{"formula": "Ti8Sn", "sg": "I4/mmm", "xc": "SOGGA", "remark": "doubtful: it includes the strain energy of another functional's geometry", "formation energy per atom [eV/atom]": -0.14}